PBEsol on r2SCAN geometries predicts that an Ru atom inserted into amorphous SiBCN containing 8% H (charge state -1, E_F at midgap, averaged over the lowest-energy site of each cell) (remark: not checked against measurements; the glass is a bond-switching model; the guest binds to a flaw of the glass in some cells; the glass settled further in some cells; this method may prefer other sites) has an E_sol vs. bulk Ru of 1.66 eV and an E_sol (ref. free Ru atom) of -6.11 eV. harmonic transition-state theory on optB88-vdW//rev-vdW-DF2 gives the reaction O2* → 2 O* on Rh(111) precovered with 11.9 O per nm² (1.01 nm² cell) (remark: the same calculation in rev-vdW-DF2 missed its lab check on clean surfaces' barriers) a decadic logarithm of the forward rate coefficient in s⁻¹ at 200 °C of 9.1, a decadic logarithm of the forward rate coefficient in s⁻¹ at 300 °C of 9.8, a decadic logarithm of the forward rate coefficient in s⁻¹ at 400 °C of 10.3 and a 300 °C reverse rate constant per site at unit coverages, log10(k/s⁻¹) of -2.6. HISS + transition-state theory with a kT/h prefactor gives near-interface oxygen vacancy in a-HfO2/a-InGaZn4O7 (6.7 Å into the amorphous InGaZn4O7 from interface 1, total charge +1, reaction: H in the O vacancy → the vacancy + H on a nearby anion) (remark: one path at one site in one model; not checked against measurements) a log10 of the ZPE-corrected forward rate constant in s⁻¹ at 125 °C of -2.0 and a log10 of the ZPE-corrected forward rate constant in s⁻¹ at 400 °C of 4.3. r²SCAN gives a Ga atom (bonded to 4 O at 1.81 to 1.98 Å) in amorphous In-Ga oxide (In:Ga = 3:1) (defect-free, quenched sample 3) (remark: such values missed their lab check; a learned potential made the glass) a C_Q(⁷¹Ga) of 22.6 MHz and a η_Q of 0.72. rev-vdW-DF2 gives an ordered monolayer of the silanetriol C12H12O3Si (O-H* + R-Si(OH)3 → O-Si(OH)2R* + H2O, R = biphenyl-4-yl) on (101) face of α-cristobalite (SiO2) bearing 4.9 single silanol groups per square nanometre (packing density 4.9 molecules/nm², 2 per supercell) (remark: this kind of calculation missed its lab check; such tilts were far too large; the silanes aren't cross-linked; includes a rearrangement of the surface) a mean tilt angle θ of the tails relative to the surface normal of 5 degrees. r²SCAN predicts that an O atom (neighbours Ga at 1.86 Å (which has 4 O), Zn at 1.99 Å (4 O), Zn at 2.08 Å (4 O), Zn at 2.15 Å (3 O); 3.47 Å from the defect) at an O vacancy (charge +1; the missing O was bonded to 4 Zn; nearest metals Zn at 1.8 Å, Zn at 2.4 Å, Zn at 2.5 Å, Zn at 2.5 Å and Ga at 3.2 Å) in amorphous gallium zinc oxide with an atomic Ga:Zn ratio of 1:2 (remark: a learned potential made the glass; this form is never the stable one in HSE06) has an atomic s spin population ρ_s in the PAW sphere of 0.007 electrons and a p-projected spin density integrated over the atomic PAW sphere of 0.029 electrons. ωB97M-V/SMD//B3LYP-D4 with no outer waters gives the aqueous equilibrium [Ce(H2O)9]⁴⁺ + C3H2O4²⁻ ⇌ [Ce(C3H3O4)(OH)(H2O)6]²⁺ + 2 H2O (ligand, in any protonation state: malonate) (remark: this method missed its lab check; the method's mean absolute error on like measurements is 8.1 log units) a log10 K_assoc at T = 25 °C of 27.9 and a standard-state reaction Gibbs free energy (25 °C) of -159.1 kJ/mol. LAK on r2SCAN geometries gives an In atom (bonded to 5 O; 2.84 Å from the defect) at an O vacancy (charge +2; the missing O was bonded to 3 Ga; nearest metals Ga at 1.8 Å, Ga at 2.1 Å, Ga at 2.3 Å, In at 2.8 Å and Ga at 3.3 Å) in amorphous indium gallium zinc oxide with an atomic ratio of In:Ga:Zn = 1:4:1 (remark: such values missed their lab check, which had only other elements; a learned potential made the glass; includes a lasting rearrangement of the glass) a ¹¹⁵In nuclear quadrupole coupling constant (C_Q) of -94 MHz. DD-r2SCAN predicts that an indium–oxygen divacancy (V_In–V_O) in InGaZnO4 (IGZO) (P2/m) (In and O sites in an ordered cation arrangement, the In site with 6 O neighbours (mean distance 2.19 Å), the O site with 3 In + 1 Zn (mean distance 2.12 Å), net moment of 2 μB in charge state +1 and 1 μB in charge state 0) (remark: one charge is never the lowest (negative U); from an extrapolated curve; such values missed their lab check) has a relaxation energy in charge state +1, from the equilibrium geometry of charge state 0 of 1.32 eV and an electron–phonon coupling strength (Huang–Rhys factor) in charge state +1, from the geometry of charge state 0 of 45. LC-ωPBE-D3(BJ)/SMD//B3LYP-D4 predicts that the breaking of the Si–N bond by aqueous HF in a Si(OSiH3)(NH2)2-NHSiH3 cluster representing silicon oxynitride (3 additional explicit H₂O, etchant at 1 mol L⁻¹, associative reaction path) (remark: this method missed its lab check; the change with temperature is unreliable; probably overstates the barrier, as another protonated group would leave first; ωB97M-V's Si-N barriers are far below those from measured etch rates) has a log10 of the pseudo-first-order Eyring rate constant per bond in s⁻¹ at 80 °C and 1 mol/L etchant of 3.7. r2SCAN-D4/SMD//B3LYP-D4 with 12 explicit outer waters predicts that [Y(H2O)8]³⁺ + H3SiO4⁻ ⇌ [Y(H3SiO4)(H2O)7]²⁺ + H2O in water (ligand, in any protonation state: silicate) (remark: the same calculation in ωB97M-V/SMD missed its lab check; the method's mean absolute error on like measurements is 1.9 log units) has a log10 K_assoc at T = 25 °C of 2.8. r2SCAN ΔSCF on HSE06 geometries gives a C atom (bonded to 1 O at 1.48 Å and 3 Si at 1.89 to 1.91 Å; 0.8 Å into the 4H-SiC from the interface at the C face (000-1) of 4H-SiC) in a stack of SiO2/4H-SiC stack with (0001) and (000-1) interfaces (model 3) (remark: atoms' shifts narrowly missed their lab check; one small model of the interface) a C 1s binding energy shift relative to the average inside the 4H-SiC of 1.67 eV. r2SCAN+rVV10 predicts that the Si0.5Ge0.5(100)-(2×1) surface with one Cl on each dimer atom, after F has replaced 1.6 Cl per nm² (1.23 nm² slab cell) (remark: one random arrangement of the alloy) has a Q_Bader (mean) of added F bound to 1 Si of -0.87 e and a mean length of the F-Si bonds formed by added F with Si coordination number 1 of 1.595 Å. TASK on r2SCAN geometries predicts that Cd-doped InAs (F-43m, 2.8×10²⁰ cm⁻³, 1.56% of In sites substituted) (periodic impurity array (q = 0), undoped r2SCAN+rVV10 latt. params., w/o SOC) (remark: not checked against measurements) has a theoretical undoped host band gap of 0.655 eV. scalar-relativistic r2SCAN predicts that a pair of neutral W and Bi atoms in vacuum (lowest state found, repulsive part of V(R), classical collision of moving W with stationary Bi, lab-frame projectile energy) (remark: not checked against measurements) has a nuclear stopping cross-section ε_n at an incident energy of 188 eV of 574 eV Å², a nuclear stopping cross-section ε_n at an incident energy of 564 eV of 1120 eV Å², a nuclear stopping cross-section ε_n at an incident energy of 1880 eV of 2180 eV Å² and a nuclear stopping cross-section ε_n at an incident energy of 5639 eV of 3790 eV Å². RPBE on rescaled r2SCAN geometries gives a freestanding [010]-oriented nanowire, 0.56 nm in diameter, of TiSi (titanium monosilicide) (Pnma) (6 atoms per unit cell, composition Ti3Si3) a maximum atomic magnetic moment of 0.88 Bohr magnetons, an algebraically smallest magnetic moment on any atom (largest moment defined as positive) of -0.06 Bohr magnetons and a net magnetic moment per 6-atom cell (sum of atomic moments) of 1.33 Bohr magnetons.